According to HSE06, Al8PAs5Sb2 in R3m has a mean electron effective mass of 0.33 m_e.
At the HSE06 level, S2Sb3 in I4/mmm (remark: doubtful: it includes the strain energy of another functional's geometry) shows a formation energy of 0.24 eV/atom.
At the PBEsol level, HfSi2Ta2Zr in I4mm shows a volume of 17.6 Å³/atom.
According to HSE06, CdINaTe in R3m has a theoretical smallest direct gap of 2.177 eV.
According to PBEsol, BeCdGe2Sb4 in I-4 (remark: without LO-TO splitting) has a highest zone-center phonon frequency of 450 cm-1.
At the HSE06 level, Mg2SSe3Zn2 in P3m1 shows a density of 3.896 g/cm³, a mean distance to the nearest neighbour of 2.470 Å, a lattice constant a of 4.067 Å, a lattice constant c of 13.34 Å and a mean distance from the Zn site to its 4 nearest neighbours of 2.466 Å.
At the r2SCAN level, AsGa5Sb4 in Imm2 (remark: without LO-TO splitting) shows a highest zone-center phonon frequency of 248 cm-1.
According to LDA, Be3S5Se3Zn5 in P3m1 has a volume of 18.0 Å³/atom.
According to MACE-MPA-0 (machine-learned potential), SnGe3Si6 in R3m has a bulk modulus of 74 GPa.
According to GW (G₀W₀@r2SCAN), GeSi in Imm2 (biaxially strained by -1.6% in the (001) plane) has a theoretical band gap of 0.55 eV. Measurements on Si0.5Ge0.5 (alloy, amorphous) find an optical gap of 1.45 eV (film, hydrogenated a-Si,Ge:H, about 50 at.% Ge, glow discharge, Tauc plot).
According to N12, As2GaN2Sb3 in Cmm2 has a density of states within about 0.2 eV of the Fermi level of 0.266 states/eV per atom.
According to PBEsol, CdMgPbTe4Zn in P2/m (with the lattice vectors of MgPbCdSnTe4) (remark: without LO-TO splitting) has a highest zone-center phonon frequency of 235 cm-1.
According to PET-OMat-S+D3(BJ) (machine-learned potential), CuPt-ordered AlInP2 in R3m (-3% biaxial strain parallel to (0001), zero out-of-plane strain) has a lowest optical phonon at the zone centre (negative if imaginary) of 55.84 cm⁻¹.
According to rVV10, AgAlZn2 in I-4m2 has a density of states within about 0.2 eV of the Fermi level of 0.333 states/eV per atom and a mean Fermi velocity of 11.74 10⁵ m/s.
At the PBEsol+DMFT level, Nb2S7SeTa2 in P3m1 shows a largest lasting moment of a d shell in the paramagnet of 0.186 μB, a largest instantaneous moment of a d shell of 1.679 μB and a mass enhancement of the quasiparticles of 1.077.
At the PET-OMAD-S (machine-learned potential) level, TaIr5Al4 in P4/mmm shows a formation energy of -0.87 eV/atom.